Simulation summary

an O vacancy with added NH near the interface of amorphous Al2O3 on bixbyite In2O3(001) (depth in a-Al2O3 = 0.1 Å, relative to interface 1) was studied in HSE06 (remark: one site in one model; this method missed its lab check), where its isotropic 17O hyperfine parameter at the most spin-polarized atom in charge state +2 equals -28.7 MHz. The reaction H* + H* → H2(g) (recombinative desorption; both atoms leave one Ge atom) with both atoms from the first of two neighbouring top atoms that aren't dimerised (GeH-H and GeH-H) on H-covered Ge(001)-2×1, strained by +1.5% in its plane (2.64 nm² cell) was studied in r2SCAN+rVV10, where its ΔZPE‡ equals -0.11 eV and its ZPE(separated products) − ZPE(initial state) equals -0.13 eV. Within one-shot HSE06 on r2SCAN+rVV10 orbitals and geometries, a slab model of the orthorhombic Pca21 ZrO2 (111) surface (free-standing, 5 cation layers) (polar axis c, with 1 × (O²⁻ added on the positive face and O²⁻ taken off on the negative face) per 46 Å² cell) (remark: not checked against measurements) is found to have an E(parent bulk) − E(monoclinic P21/c bulk) of 62.4 meV per cation and an ionisation potential shift relative to the clean slab (measured from the bulk valence band maximum, averaged over the two faces) of -1.23 eV. Within r2SCAN-D4//ωB97X-D3(BJ), the product complex of the gas-phase ligand exchange Ti(N(CH3)2)4 + AlH3 → TiH(N(CH3)2)3 + AlH2(N(CH3)2) (multiplicity = 1) (remark: not checked against measurements) is found to have an enthalpy change from the free reactants at 298 K of -144.3 kJ mol⁻¹. Within ωB97X-D3(BJ), the TS for the abstraction RhCl3 + CH3 → RhCl2 + CH3Cl in the gas phase (quartet path) is found to have an imag. freq. (abs. value) of 449 cm^-1, a r_Rh–C (extra reactant–reactant bond) of 2.35 Å, a Rh–C Mayer BO (additional inter-reactant bond) of 0.50, a Hirshfeld charge of the first reactant fragment of -0.20 e and a summed atomic spin populations Σρ_spin of the reactant 1 fragment of 3.06. Within HSE06, an adsorbed oxygen atom on freestanding single-layer WSe2 (2H phase) under a biaxial tensile strain of 4% (remark: the same atoms are lower as another defect; such sites, shapes and spins missed their lab check) is found to have a h_O above the outer atomic plane (q = 0) of 1.50 Å, a Bader charge of the O atom in charge state 0 of -1.00 e, a total spin magnetization for charge state -1 of 1 Bohr magnetons, a nearest-neighbor O–Se distance in charge state -1 of 1.75 Å, a h_O above the outer atomic plane (q = -1) of 0.13 Å and a Bader charge of the O atom in charge state -1 of -1.12 e. Within HSE06 (partly with r2SCAN force constants) + T-matrix and Boltzmann transport, boron in an interstitial position in 4H-silicon carbide (4H phase, defects with charge +1, ignoring phonon scattering by free carriers, mean over crystal directions) (remark: the same calculation in r2SCAN missed its lab check on dopants that give free carriers; the defect's scattering is probably a little low; from a small supercell, whose images affect the defect strongly) is found to have a defect concentration nd that lowers κL by 10% at 300 K of 9.5e+18 cm^-3 and a defect concentration nd that lowers κL by 50% at 300 K of 2.1e+20 cm^-3. ZrI2 adsorbed on Si-terminated ZrSi2(021) (axes c < a < b) was studied in rev-vdW-DF2, where its shortest Zr-Si distance (adsorbate Zr, surface Si) equals 2.56 Å, its shortest adsorbate-surface Zr-Zr bond length equals 3.20 Å, its shortest I-Zr distance (adsorbate I, surface Zr) equals 3.23 Å and its maximum Zr-I bond length within the adsorbate equals 2.83 Å.